DFT results

Hf3ZrS5Te3 (P3m1), Sb substituting for Te (site 3 of 3), 1 in 12 by LDA → density of states within about 0.4 eV of the Fermi energy 0.239 states/eV per atom
tetragonal Zn₄Au₃RhLa₂ (No. 115), neutral vacancy on the Au sublattice (V(Au)) (4-fold site), supercell size: 30 atoms by r2SCAN → density of states within about 0.4 eV of the Fermi energy 0.574 states/eV per atom
monoclinic Au₃BaGe (No. 12) by r2SCAN → density of states within about 0.4 eV of the Fermi energy 0.362 states/eV per atom
rhombohedral InPt₈Ca₃ (No. 160), Sn dopant on an In site (Sn(In)), 1 of 4 replaced by optB88-vdW → density of states within about 0.4 eV of the Fermi energy 0.491 states/eV per atom
orthorhombic Cu₇Ir (No. 47) by HSE06 → density of states within about 0.4 eV of the Fermi energy 0.313 states/eV per atom
Ca3IrSn3 (P-1), neutral N interstitial, 28-atom cell by HSEsol → density of states within about 0.4 eV of the Fermi energy 0.340 states/eV per atom
rhombohedral Sn₂Ni₃Zr₂ (No. 160), neutral vacancy on the Zr sublattice (V(Zr)) (11-fold site), supercell size: 28 atoms by PBEsol → density of states within about 0.4 eV of the Fermi energy 0.613 states/eV per atom
tetragonal GaZr₄Sb (No. 124) by r2SCAN+SOC → density of states within about 0.4 eV of the Fermi energy 0.636 states/eV per atom
monoclinic Co₃Ca₂O₈ (No. 12), Ru dopant on a Co site (Ru(Co)) (site 1 of 2), 1 of 6 replaced by mTASK → density of states within about 0.4 eV of the Fermi energy 0.238 states/eV per atom, electron spin polarization in an energy window around EF -34.59 %, total spin magnetic moment of the cell 22.95 μB, largest local magnetic moment (spin contribution) 3.290 μB
orthorhombic AlPd₄La (No. 65), Ba dopant on a La site (Ba(La)), 1 of 6 replaced by r2SCAN → density of states within about 0.4 eV of the Fermi energy 0.321 states/eV per atom
orthorhombic AuMg₂ (No. 62), neutral Au on the Mg site (Au(Mg)) (site 2 of 2), supercell size: 24 atoms by r2SCAN → density of states within about 0.4 eV of the Fermi energy 0.310 states/eV per atom
Ag7Al3 (P-1), Zn substituting for Al (next to 12 Ag), 1 in 9 by LDA → density of states within about 0.4 eV of the Fermi energy 0.275 states/eV per atom
tetragonal Rh₆WMoTi₈ (No. 139) by r2SCAN → density of states within about 0.4 eV of the Fermi energy 0.871 states/eV per atom, alloy formation enthalpy from the P4/mmm parent compounds Ti₄MoRh₃ and Ti₄WRh₃ 1.019 meV/atom
Ba2La2SiGe3 (Cm) by PBEsol → density of states within about 0.4 eV of the Fermi energy 0.674 states/eV per atom, alloy formation enthalpy from the Cmcm parent compounds BaLaSi₂ and BaLaGe₂ 3.653 meV/atom
LuFe2Si2 (I4/mmm) by r2SCAN → density of states within about 0.4 eV of the Fermi energy 0.856 states/eV per atom
triclinic Nb₅S₂ (No. 2) by TASK → density of states within about 0.4 eV of the Fermi energy 0.622 states/eV per atom
tetragonal NiZnLaGe₂ (No. 119), Mg dopant on a Zn site (Mg(Zn)), 1 of 5 replaced by HSE06 → density of states within about 0.4 eV of the Fermi energy 0.232 states/eV per atom
Sc3GeS2 (P-3m1) by PBEsol → density of states within about 0.4 eV of the Fermi energy 0.472 states/eV per atom, polycrystalline shear modulus in the Voigt-Reuss-Hill approximation 53.69 GPa, aggregate Young's modulus Y (VRH) 135.4 GPa, C11 155.3 GPa, C12 54.15 GPa, C13 71.23 GPa
monoclinic InAu₂Sb (No. 6) by TM → density of states within about 0.4 eV of the Fermi energy 0.403 states/eV per atom
rhombohedral NbTi₇N₈ (No. 166) by rev-vdW-DF2 → density of states within about 0.4 eV of the Fermi energy 0.433 states/eV per atom
D019 Co₃Mo by r2SCAN → density of states within about 0.4 eV of the Fermi energy 0.712 states/eV per atom, electron spin polarization in an energy window around EF 7.00 %, largest local magnetic moment (spin contribution) 0.646 μB
rhombohedral Y₈As₃Te₄Se (No. 166), neutral vacancy on the Te sublattice (V(Te)) (site 2 of 2), supercell size: 32 atoms by HSE06 → density of states within about 0.4 eV of the Fermi energy 0.348 states/eV per atom
monoclinic CoCaBaN₂ (No. 12) by PBEsol → density of states within about 0.4 eV of the Fermi energy 0.566 states/eV per atom, electron spin polarization in an energy window around EF -40.34 %, polycrystalline shear modulus in the Voigt-Reuss-Hill approximation 24.72 GPa, aggregate Young's modulus Y (VRH) 65.20 GPa, largest local magnetic moment (spin contribution) 0.751 μB, Hill-averaged Poisson ratio 0.319
Y2Sc2BBr5 (C2/m), Cl substituting for Br (next to 3 Sc and 1 Y), 1 in 15 by r2SCAN+rVV10 → density of states within about 0.4 eV of the Fermi energy 0.381 states/eV per atom
orthorhombic Al₂AuCa (No. 63), Zn dopant on an Al site (Zn(Al)), 1 of 16 replaced by r2SCAN → density of states within about 0.4 eV of the Fermi energy 0.319 states/eV per atom
HfSc2Ru4In (C2/m) by r2SCAN → density of states within about 0.4 eV of the Fermi energy 0.701 states/eV per atom, alloy formation enthalpy from the R3̄m parent compounds Hf₃Ru₄In and Sc₃Ru₄In -22.32 meV/atom
VPd3 (Pm-3m), Mn substituting for V, 1 in 8 by r2SCAN → density of states within about 0.4 eV of the Fermi energy 0.926 states/eV per atom, electron spin polarization in an energy window around EF 54.72 %, total spin magnetic moment of the cell 14.65 μB, largest local magnetic moment (spin contribution) 4.228 μB
awaruite (FeNi₃) by PBEsol → density of states within about 0.4 eV of the Fermi energy 0.863 states/eV per atom, electron spin polarization in an energy window around EF -59.83 %, largest local magnetic moment (spin contribution) 2.871 μB [experimental value: ordered moment = 3.1 μB (single crystal, for Fe, 300 K, atomically ordered, neutron scattering)]
Sc3CoIn2 (P4/mmm), neutral Sc vacancy (12-fold site), 24-atom cell by r2SCAN+rVV10 (remark: doubtful) → density of states within about 0.4 eV of the Fermi energy 0.416 states/eV per atom
tetragonal Ga₄Pd₃IrY₂ (No. 115), Ag dopant on an Ir site (Ag(Ir)), 1 of 4 replaced by r2SCAN+SOC → density of states within about 0.4 eV of the Fermi energy 0.520 states/eV per atom
rhombohedral Ti₂SbS (No. 160), neutral O in an interstitial position (Oᵢ), supercell size: 52 atoms by LDA → density of states within about 0.4 eV of the Fermi energy 0.714 states/eV per atom
rhombohedral Al₂VTi₄C₃ (No. 160), neutral vacancy on the C sublattice (v(C)) (site 2 of 3), supercell size: 40 atoms by vdW-DF2 → density of states within about 0.4 eV of the Fermi energy 0.491 states/eV per atom